Q: What does DFT-r2SCAN give for monoclinic Al8FeMo2 in #12?
A: The ΔHf is -0.3 eV/atom.

Q: What does r2SCAN+rVV10 give for triclinic WOI2 in #2?
A: The ΔHf is -0.9 eV/atom.

Q: What does DFT-r2SCAN give for triclinic Sn3Sc2Ba in #2?
A: The ΔHf is -0.7 eV/atom.

Task: estimate the DFT-r2SCAN result for NiRh7S12 in P1.
Answer: ΔHf -0.6 eV/atom

Task: estimate the r2SCAN0 result for K3LuF6 in P21/c.
Answer: ΔHf -3.6 eV/atom

Task: estimate the r2SCAN+rVV10 result for ZnInTe in Pnma.
Answer: ΔHf -0.1 eV/atom

Task: estimate the DFT-r2SCAN result for hexagonal TaHf2C3 in #194.
Answer: ΔHf -0.9 eV/atom

Q: What does r2SCAN+rVV10 give for tetragonal GaHg2AgTe4 in #121?
A: The ΔHf is -0.2 eV/atom.

Q: What does r2SCAN+rVV10 give for monoclinic TaSc2MgS6 in #12?
A: The ΔHf is -1.8 eV/atom.

Q: What does r2SCAN+rVV10 give for monoclinic Bi4Sn2GaAg in #11?
A: The ΔHf is 0.0 eV/atom.

Task: estimate the DFT-r2SCAN result for monoclinic Cr7Ge in #12.
Answer: ΔHf 0.0 eV/atom

Q: What does DFT-r2SCAN give for CoNi4Cu in Pmmm?
A: The ΔHf is 0.0 eV/atom.

Task: estimate the DFT-r2SCAN result for cubic Co3TcV2Si2 in #224.
Answer: ΔHf -0.5 eV/atom

Task: estimate the DFT-r2SCAN result for tetragonal ReTaLaO6 in #118.
Answer: ΔHf -2.8 eV/atom

Q: What does r2SCAN+rVV10 give for monoclinic TiGa2S5 in #12?
A: The ΔHf is -1.0 eV/atom.

Task: estimate the r2SCAN+U+rVV10 result for NiTeO3 in Pnma.
Answer: ΔHf -1.2 eV/atom

Q: What does r2SCAN+rVV10 give for rhombohedral Cr2SiOSe4 in #160?
A: The ΔHf is -1.1 eV/atom.

Task: estimate the DFT-r2SCAN result for double perovskite OsCrCa2O6.
Answer: ΔHf -2.5 eV/atom

Task: estimate the DFT-r2SCAN result for orthorhombic Pt2NiSc2Si2 in #55.
Answer: ΔHf -1.2 eV/atom

Q: What does r2SCAN+rVV10 give for monoclinic SnMgLa2Te6 in #12?
A: The ΔHf is -1.2 eV/atom.

Task: estimate the r2SCAN+rVV10 result for triclinic AgCu3PO2 in #1.
Answer: ΔHf -0.8 eV/atom

Q: What does DFT-HSE06 give for orthorhombic BaYO4B in #62?
A: The ΔHf is -3.2 eV/atom.

Q: What does DFT-r2SCAN give for tetragonal ZrBe2La2O7 in #113?
A: The ΔHf is -3.4 eV/atom.

Task: estimate the DFT-r2SCAN result for trigonal GaInO in #156.
Answer: ΔHf -0.9 eV/atom